Simulation summary

[PBEsol] Li2Ga2Se3S (No. 8), (010)-oriented surface, 7.9 Å thick layer: mean nearest-neighbour distance = 2.349 angstrom, extent of the slab's atomic coordinates along the surface normal = 7.155 angstrom, shortest nearest-neighbor distance = 2.262 angstrom
[HSE06] Cd4Se2STe (No. 6) (remark: doubtful: it includes the strain energy of another functional's geometry): Cd4Se3Te–Cd4S3Te mixing energy (Pmm2 endmembers as reference) = 3.182 meV atom⁻¹
[WC] Lu8Te (No. 189): average DOS within approximately ±0.4 eV of the Fermi level = 1.060 states/eV per atom
[LDA] ScGe2SbSe5 (No. 156): theoretical band gap = 0.57 eV